Crystal	Space group	System	Theory	Threshold energy for strong absorption (10 per micrometer) [eV]	Reflectance at 589 nm [%]	Refractive index at 589 nm	589 nm extinction coefficient	Refractive index at 193 nm	193 nm extinction coefficient
trigonal Al2LaO6Sc	#164	+1.5% uniaxial strain along [11-20], other dimensions held	HSE06	5.564	9.990	1.924	0.000	2.512	0.489
monoclinic BiNa2S2ScSe2	#10	-	LDA	2.191	36.71	4.057	0.260	1.123	1.329
WTeO6	P-3	-	evGW0@r2SCAN	3.922	16.70	2.382	0.000	1.712	1.383
monoclinic H4Si	#15	at 2 GPa	rev-vdW-DF2	6.257	8.873	1.849	0.000	3.065	0.291